Task: estimate the ωB97M-V/SMD//B3LYP-D4 with no outer waters result for aqueous [Hg(C5H7O2)(H2O)3]⁺ (roughly seesaw, singlet, ligand bound by 1 C; ligand, in any protonation state: acetylacetonate).
Answer: E(HOMO) -9.849 eV, lowest unoccupied MO energy (orbital may be spatially diffuse) -0.224 eV, solvation free energy (continuum model) -355.0 kJ/mol and μ (center-of-mass origin) 11.84 D

Task: estimate the RPBE on rescaled r²SCAN geometries result for cleavage along the (10$\bar{1}$0) plane of molybdenum phosphide (No. 187) (WC-type structure, cut between atomic planes 1.87 Å apart, with P outermost on one side and Mo on the other, reconstructed in a cell of 6.36 × 6.47 Å) (remark: not checked against measurements; may be of another magnetic state).
Answer: ideal work of separation to form two relaxed surfaces in the most favorable configuration found with r2SCAN 3.32 J/m^2

Task: estimate the HISS result for N on O's site near the interface of amorphous Al2O3 on amorphous InGa3Zn2O8 (1.1 Å into the amorphous InGa3Zn2O8 from interface 1, at a site bonded to 2 Ga + 1 In) (remark: one site in one model; includes a wider rearrangement of the stack; not converged with the cell's size; an unsure charge correction; its depth differs with its charge; the same calculation in HSE06 missed its lab check).
Answer: ε(+5/+4) − E$_{VBM}$, a-InGa$_3$Zn$_2$O$_8$ 1.73 eV and ε(+4/+3) − E$_{VBM}$, a-InGa$_3$Zn$_2$O$_8$ 1.99 eV

Task: estimate the B3LYP-D4/C-PCM result for the first transition state in the aqueous cleavage of the Si-N bond of SiCl(OH)2-NHSiH3 (a cluster model of nitride with leftover Cl) by H3PO4 with H3O⁺ (3 further explicit waters, etchant at 1 mol/L, its parts already together, associative path; at this point: Si-O forms).
Answer: Si–N distance to the leaving group 1.834 Å, abs(ν$_{imag}$) 118 cm⁻¹, Si-O distance (forming bond) 2.339 Å and angle between the forming bond and the leaving-group bond 74 degrees